Computed values

formula & symmetry & case & functional & remark & result \\
\hline
Fe2 Ni1 P1(110) surface & I-4 & 12.5 Å slab & GGA-PBEsol & - & near-Fermi-level density of states (DOS, window half-width ≈ 0.2 eV) 0.805 states/eV per atom; spin polarization near the Fermi level -25.23 %; maximum spin magnetic moment on a single atom 2.356 μ_B \\
Co4 Fe5 Pd1(101) surface & P4/m & 10.4 Å slab & HSE & - & near-Fermi-level density of states (DOS, window half-width ≈ 0.2 eV) 0.144 states/eV per atom; maximum spin magnetic moment on a single atom 3.467 μ_B \\
In1 Pd4 Y5(110) surface & P4/mmm & 4.9 Å slab & GGA-PBEsol & doubtful & near-Fermi-level density of states (DOS, window half-width ≈ 0.2 eV) 0.622 states/eV per atom \\
Mo1 V10(001) surface & C2/m & 11.2 Å slab & GGA-PBEsol & - & near-Fermi-level density of states (DOS, window half-width ≈ 0.2 eV) 1.507 states/eV per atom \\
MoNi2Al & P4/mmm & - & r2SCAN+rVV10 & - & near-Fermi-level density of states (DOS, window half-width ≈ 0.2 eV) 0.780 states/eV per atom; average v$_{F}$ 3.955 10⁵ m/s \\
Au1 Rh2 Y2 & P4/mbm & - & GGA-PBEsol & - & near-Fermi-level density of states (DOS, window half-width ≈ 0.2 eV) 0.574 states/eV per atom \\
Co1 Fe1 Ga1 Si1(110) surface & F-43m & 3.9 Å slab & GGA-PBEsol & - & near-Fermi-level density of states (DOS, window half-width ≈ 0.2 eV) 1.129 states/eV per atom; spin polarization near the Fermi level -55.42 %; maximum spin magnetic moment on a single atom 1.844 μ_B \\
B2 C1 Y1(010) surface & Pbam & 3.4 Å slab & HSE & - & near-Fermi-level density of states (DOS, window half-width ≈ 0.2 eV) 0.287 states/eV per atom \\
Ba1 In2 Pd1 Pt1 & P4/nmm & - & GGA-PBEsol & doubtful & near-Fermi-level density of states (DOS, window half-width ≈ 0.2 eV) 0.615 states/eV per atom \\
Ga1 Sc3(10-10) surface & P6$_{3}$/mmc & 10.7 Å slab & GGA-PBEsol & - & near-Fermi-level density of states (DOS, window half-width ≈ 0.2 eV) 1.528 states/eV per atom \\
Au2Ga2Sb & P63/mmc & (0001) surface, 19.2 Å film & r2SCAN+SOC & doubtful & near-Fermi-level density of states (DOS, window half-width ≈ 0.2 eV) 0.265 states/eV per atom \\
Mo5 W7(100) surface & C2/m & 20.0 Å slab & r²SCAN & - & near-Fermi-level density of states (DOS, window half-width ≈ 0.2 eV) 0.587 states/eV per atom \\